Computed values

According to DFT (PBEsol), SrPtO3 (space group Cmcm) has an E_f of -1.61 eV/atom. At the hybrid DFT (HSE06) level, Pd2Si3 (space group P6_3/mmc) (under uniaxial strain of -1.2% in the [0001] direction) shows an electronic DOS in a window of about ±0.2 eV centered on the Fermi energy of 0.222 states/eV per atom. According to PET-MAD-S 1.6 (machine-learned potential), Zn2Sn2Bi2PAs (space group P1) has an E_f of -0.08 eV/atom. At the PET-MAD-S 1.6 (machine-learned potential) level, Zr2ZnAgIn2 (space group P-6m2) (remark: doubtful: the cell and its end members may not have kept one structure) shows a mixing energy relative to ZrAgIn and ZrZnIn in the P63/mmc structure of 15.00 meV atom⁻¹. At the hybrid DFT (HSE06) level, In2BN2P (space group Imm2) shows a theoretical bandgap energy of 0.79 eV. At the DFT (r2SCAN) level, Ta5NbC2N4 (space group Amm2) shows a dimensionless electron–phonon coupling λel-ph of 0.368 and an electron mean free path (EMFP) at 300 K of 7.600 nm. According to SG4, WCu (space group P4/mmm) (on the lattice of WIr) has an electronic DOS in a window of about ±0.2 eV centered on the Fermi energy of 0.765 states/eV per atom, an average Fermi velocity of 4.567 10⁵ m/s, an isotropically averaged Drude plasma energy of 6.185 eV, an ab-plane unscreened plasma frequency of 6.809 eV, a c-axis Drude plasma frequency of 4.693 eV and a (ρλ)_avg over directions of 8.035 10⁻¹⁶ Ω m². At the DD-r2SCANH level, ScTeBr (space group C2/m) shows a theoretical lowest direct bandgap of 3.125 eV. According to DFT (r2SCAN), MgPt2Ga (space group P4/mmm) has a product of resistivity and electron mean free path along the c direction of 6.955 10⁻¹⁶ Ω m². According to DFT (r2SCAN), Ba2BN2I (space group R-3m) has a crystal density of 4.472 g cm⁻³, an average nearest-neighbor distance ⟨dNN⟩ of 2.180 angstrom, a cell length a of 4.435 angstrom, a cell parameter along the c axis of 28.81 angstrom and an avg. NN distance at the I site (6 neighbors) of 3.665 angstrom. At the SevenNet-0 (machine-learned potential) level, Mn2PtGe (space group P4/mmm) (remark: without LO-TO splitting) shows a top zone-centre optical mode of 192 1/cm. At the WC level, Hf3Fe2Ni (space group P4/mmm) (under uniaxial strain of +1% in the [100] direction) shows an electronic DOS in a window of about ±0.2 eV centered on the Fermi energy of 0.811 states/eV per atom, an elastic strain energy of 1.182 meV atom⁻¹ and a uniaxial stress σ (positive in tension) of 2.053 GPa.